Calculated properties

the reactant complex of the gas-phase abstraction Nb(CH3)3Cl2 + NH2 → Nb(CH2)(CH3)2Cl2 + NH3 (doublet) was studied in PBE0-D3(BJ)//ωB97X-D3(BJ) (remark: not checked against measurements), where its ΔH(298 K) relative to separated reactants equals -49.3 kJ/mol.
Within HSE06 (partly with r²SCAN force constants) + T-matrix, N in an interstitial position in beta-Ga2O3 [C2/m] (uncharged, spin magnetic moment 1 μB) (remark: not checked against measurements; leaves out scattering by the defect's spin or reorientation) is found to have a lowest phonon resonance frequency (sharp or broad resonance) in the scattering phase shifts of 3.8 THz.